At the r²SCAN level, S diffusion along the coincidence interface of Ir(111) with bcc Ta(110) (matched at 6:5 surface cells, rotated by 19.5°, Ta strained by 0.8% and -1.3%) (remark: this method missed its lab check; an idealized interface) shows an E(substitutional S) − E(most stable S state there) of 0.20 eV.

According to RPBE, S diffusion along the coincidence interface of Cu(111) with bcc Ta(110) (domain matching at 14:10 surface unit cells, 10.2° twist, Ta carrying strains of 3.1% and -2.7%) (remark: the same calculation in r2SCAN missed its lab check; an idealized interface) has an E(substitutional S) − E(most stable S state there) of 0.52 eV, an energy of the S–vacancy complex on Cu sites above the most stable S configuration there of 0.64 eV and a S interstitial(cy) energy relative to the S ground-state configuration there of 0.00 eV.